With HSE06 hybrid DFT, we obtain for NbMoN2 in Pmc21 (remark: doubtful: it includes the strain energy of another functional's geometry) a formation energy from the elements of -0.78 eV/atom. With DFT (PBEsol), we obtain for KLiTlSb in R3m, #160 a formation energy from the elements of -0.37 eV/atom. Calculations on MgRuGe2O6 in C2/m with HSE06 hybrid DFT yield a formation energy from the elements of -1.49 eV/atom. Calculations on AgBSe2 in C2/m, #12 with DFT (PBEsol) yield a formation energy from the elements of -0.07 eV/atom. Calculations on Ag2GeSeTe2 in Cmc21, #36 with PET-OMat-S (machine-learned potential) yield a formation energy from the elements of -0.12 eV/atom. Calculations on Sr3PbO4 in Amm2 with rVV10 yield a formation energy from the elements of -2.55 eV/atom. Calculations on Sc3Ir3Co3Al2In in Imm2, #44 with HSE06 hybrid DFT yield a formation energy from the elements of -0.70 eV/atom. With PET-OMAD-S (machine-learned potential), we obtain for Cu3Ag3Al2 in P-62m, #189 a formation energy from the elements of -0.08 eV/atom. With DFT (PBEsol), we obtain for Sc4PbGe3 in Cm, #8 a formation energy from the elements of -0.72 eV/atom. With r2SCAN+D3(BJ), we obtain for LiYOSe in R3m, #160 a formation energy from the elements of -2.47 eV/atom. With r2SCAN meta-GGA, we obtain for CaYPd4In2 in P-6m2, #187 a formation energy from the elements of -0.81 eV/atom. Calculations on BaRhIrGa2 in I-4m2, #119 with DFT (PBEsol) yield a formation energy from the elements of -0.55 eV/atom. Calculations on Pb3ZnSe2Te2 in R3m, #160 with rev-vdW-DF2 (remark: doubtful: it includes the strain energy of another functional's geometry) yield a formation energy from the elements of -0.44 eV/atom. Calculations on RbNaCdSe2 in I-4m2 with mBEEF yield a formation energy from the elements of -1.07 eV/atom. With BEEF-vdW, we obtain for KAcSeTe in R3m, #160 a formation energy from the elements of -1.69 eV/atom. With rMS-RPBEl, we obtain for LaAl2C2 in P-3m1, #164 a formation energy from the elements of -0.31 eV/atom.